Simulation summary

Q: What does HSE give for Al5PtCo4 in P4/mmm (remark: doubtful: it includes the strain energy of another functional's geometry)?
A: The formation energy is -0.57 eV per atom.

Task: estimate the r²SCAN result for Sn2Si5C in I-4.
Answer: volume 19.9 Å³ per atom

Q: What does rVV10 give for CrVCl4I2 in C2/m (remark: not the ground state)?
A: The highest zone-centre vibration of the computed cell is 344.0 cm⁻¹ and the largest spin moment on one atom is 2.730 μB.

Q: What does r²SCAN+SOC give for HfSc3C2Sb2 in P3m1?
A: The density of states within about 0.4 eV of the Fermi level is 0.431 states/eV per atom.

Task: estimate the GGA-PBEsol result for NiRu3Sc2 in R-3m.
Answer: density of states within about 0.4 eV of the Fermi level 0.835 states/eV per atom

Q: What does mBEEF give for an ultrathin sheet of CoO8Cl2 in R-3 (2 layers)?
A: The ionization potential is 8.15 eV.

Task: estimate the HSE result for a neutral selenium interstitial (Se_i) in Mo3TiSe5Te3 in P1 (24-atom cell, from the pure elements) (remark: doubtful: it includes the strain energy of another functional's geometry).
Answer: formation energy 1.87 eV

Q: What does r²SCAN give for a sodium-for-nickel substitution (Na_Ni) in In3Ni2 in P-3m1 (1 in 12)?
A: The substitution energy is 1.57 eV.